compound  space group  method  remark  result  measured
Zr<sub>3</sub>Bi  P4/mmm  r2SCAN  -  reflectivity at 450 nm 52 %; reflectivity at 550 nm 53 %; reflectivity at 633 nm 54 %; reflectivity at 650 nm 54 %  -
CsCmNb<sub>2</sub>O<sub>7</sub>  Pmc2<sub>1</sub>  r2SCAN shifted to the HSE06 gap  -  refractive index n<sub>a</sub> at 589 nm 2.11; refractive index n<sub>b</sub> at 589 nm 2.08; RI at 589 nm (along c) 2.06  -
Fr3Pt2O4  Cmcm  r2SCAN  -  zz component of the O electric-field-gradient tensor in its principal axis system -8.71 ×10²¹ V/m²; electric field gradient asymmetry η at the oxygen nucleus 0.70; O quadrupolar coupling magnitude 5.39 MHz; frequency of the uppermost O NQR line 1.50 MHz  -
PtPS  Pbcn  r2SCAN+rVV10  -  P–S nearest-neighbor distance 2.13 angstrom; Pt–P nearest-neighbor distance 2.27 angstrom  -
Mg2ZrNi  P4mm  r2SCAN  -  mean Bader effective charge Q<sub>B</sub> of Mg 0.97 e; mean Bader effective charge Q<sub>B</sub> of Zr 0.14 e; mean Bader effective charge Q<sub>B</sub> of Ni -2.08 e  -
NaPbBiS<sub>3</sub>  P2<sub>1</sub>/m  r2SCAN+rVV10 shifted to the HSE06 gap  -  computed absorption threshold measured from the band-gap energy 0.49 eV; E<sub>onset</sub> (direct absorption, α = 10/μm) 2.70 eV; α at 589 nm (direct transitions only) 0.84 per μm; theoretical maximum power conversion efficiency of a 0.5 μm thick solar cell from direct absorption 16.7 %  -
Ba<sub>2</sub>SrSn<sub>2</sub>  P4/mbm  r2SCAN  -  mean Bader effective charge Q<sub>B</sub> of Ba 1.14 e; mean Bader effective charge Q<sub>B</sub> of Sr 1.06 e; mean Bader effective charge Q<sub>B</sub> of Sn -1.59 e  -
SrYCoO4  C2  HSE06  -  computed E<sub>g</sub> 3.0 eV  -
BaYbCdSbP  Cmc2<sub>1</sub>  r2SCAN+rVV10  -  occupied Cd 4d band center relative to the Fermi level -9.72 eV; Sb 5s orbital occupancy per atom 1.7; occupied Sb 5s band center relative to the Fermi level -9.59 eV; Sb 5p orbital occupancy per atom 4.5; occupied Sb 5p band center relative to the Fermi level -2.57 eV; P 3p orbital occupancy per atom 4.3  -
CaMg<sub>2</sub>Sn<sub>3</sub>  Cmmm  r2SCAN  -  D(E<sub>F</sub>) 0.37 per eV per atom  -
CoPt  P4/nmm  r2SCAN  -  volume magnetization μ<sub>0M</sub> 1.02 T; spin polarization at E<sub>F</sub> -63 %  CoPt (L1_0, P4/mmm): saturation magnetisation = 1.01 T (298 K)
Ag<sub>2</sub>BiInS<sub>4</sub>  Pmn2<sub>1</sub>  r2SCAN+rVV10  -  formation energy -0.4 eV per atom  -
Ti<sub>3</sub>NiIr<sub>2</sub>In<sub>2</sub>Al  Amm2  r2SCAN  -  In quadrupolar coupling magnitude 162 MHz; frequency of the uppermost In NQR line 26.9 MHz; zz component of the Al electric-field-gradient tensor in its principal axis system 1.30 ×10²¹ V/m²; electric field gradient asymmetry η at the aluminum nucleus 0.41; Al quadrupolar coupling magnitude 4.62 MHz; frequency of the uppermost Al NQR line 1.34 MHz  -
RuTl3Cl7  Cm, #8  HSE06  -  computed smallest direct band-gap energy E<sub>g</sub>,dir 1.54 eV  -
Ba2Pd3InSn4  P-4m2  r2SCAN  -  V/N 26 A^3/atom  -
HfTiAuN  Cmcm  r2SCAN  -  stiffness matrix element C<sub>44</sub> 132 GPa; stiffness matrix element C<sub>55</sub> 108 GPa; stiffness matrix element C<sub>66</sub> 47.6 GPa  -
CaCo<sub>2</sub>CP  Cmcm  r2SCAN  -  D(E<sub>F</sub>) 0.32 per eV per atom  -
InSn<sub>4</sub>Bi  C2/m  r2SCAN  -  D(E<sub>F</sub>) 0.49 per eV per atom  -
Ba<sub>4</sub>Nd<sub>2</sub>Cu<sub>2</sub>O<sub>9</sub>  P-4n2  HSE06  4f levels left out  computed smallest direct band-gap energy E<sub>g</sub>,dir 3.61 eV  -
YCuSe2  C2/m  r2SCAN shifted to the HSE06 gap  -  n(0) 2.79; high-frequency dielectric constant 7.78; refractive index at 589 nm 3.19; long-wavelength Δn 0.070; birefringence at a wavelength of 589 nm 0.199; E<sub>onset</sub> (direct absorption, α = 1/μm) 2.52 eV  -
Mg<sub>2</sub>B<sub>2</sub>O<sub>5</sub>  P1  r2SCAN shifted to the HSE06 gap  -  real part of the refractive index at 589 nm with the electric field 29° off the a axis 1.57; principal index of refraction at λ = 589 nm with vibration direction 49° from c 1.64; 589 nm refractive index along an indicatrix axis inclined at 21° to b 1.65  -
ScZrCSe  P-6m2  r2SCAN  -  Zr–C nearest-neighbor distance 2.32 angstrom; Sc–C nearest-neighbor distance 2.38 angstrom; Sc–Se nearest-neighbor distance 2.73 angstrom; Zr–Se nearest-neighbor distance 2.81 angstrom  -
AuRhSe<sub>4</sub>  P2/m  r2SCAN  -  DOS at E<sub>F</sub> with SOC 0.017 per eV per atom  -
MgV<sub>3</sub>O(PO<sub>4</sub>)<sub>3</sub>  P2<sub>1</sub>/m  r2SCAN+U  -  V/N 12 A^3/atom  -